{"compound": "methylated amorphous SiO2 with 2.8 Si-CH3/nm² and 1.4 OH/nm² (model of SiOCH)", "system": "(ethylcyclopentadienyl)(pyrrolyl)ruthenium adsorbed on a full inhibitor layer of bis(dimethylamino)dimethylsilane (bound by SiMe2(NMe2)2 + H* → SiC4H12N* + C2H7N; 0.7 per nm²), 1.45 nm² cell", "method": "r2SCAN+rVV10", "remark": "not checked against measurements; one patch of a glass that a learned potential made; the slab may have a lower form", "molecular adsorption energy (negative if bound) [eV]": -0.70}
{"compound": "non-crystalline Al2O3 with 7.2 surface OH groups per square nanometer", "system": "benzoic acid adsorbed, 1.11 nm² cell", "method": "ωB97M-V//r2SCAN+rVV10", "remark": "not checked against measurements; includes a surface proton's move; one patch of a glass that a learned potential made; the slab has a lower form", "molecular adsorption energy (negative if bound) [eV]": -1.61}
{"compound": "bare Ru(0001)", "system": "(1,3-cyclohexadiene)(p-cymene)ruthenium adsorbed on a full inhibitor layer of bis(dimethylamino)dimethylsilane (bound by SiMe2(NMe2)2 → SiC6H17N2* + ½ H2; 1.9 per nm²), less one molecule per cell,, 1.57 nm² cell", "method": "r2SCAN+rVV10", "remark": "not checked against measurements; it binds more strongly between the inhibitors", "molecular adsorption energy (negative if bound) [eV]": -1.44}
{"compound": "bare TiN(100) slab", "system": "MoO2Cl2 adsorbed on a full inhibitor layer of trichloro(propyl)silane (bound by Si(nPr)Cl3 → SiC3H7Cl2* + Cl*; 1.7 per nm²), less one molecule per cell,, 1.78 nm² cell", "method": "r2SCAN+rVV10", "remark": "not checked against measurements; its electronic state is in doubt", "molecular adsorption energy (negative if bound) [eV]": -4.31}
{"compound": "amorphous Si3N4 with 4.3 NH2 and 4.3 NH per nm²", "system": "tetrakis(tert-butoxo)hafnium adsorbed on a full inhibitor layer of butanal (bound by butanal → C4H8O*; 0.9 per nm²), 1.16 nm² cell", "method": "r2SCAN+rVV10", "remark": "not checked against measurements; crowded by its periodic images; one patch of a glass that a learned potential made; the slab has a lower form", "molecular adsorption energy (negative if bound) [eV]": -1.42}
{"compound": "bare W(110) slab", "system": "(diisopropylamino)silane adsorbed on a full inhibitor layer of butanethiol (bound by BuSH → C4H9* + S* + ½ H2; 2.7 per nm²), 1.48 nm² cell", "method": "optB88-vdW//r2SCAN+rVV10", "remark": "not checked against measurements; the inhibitors move aside, over an unknown barrier", "molecular adsorption energy (negative if bound) [eV]": -1.44}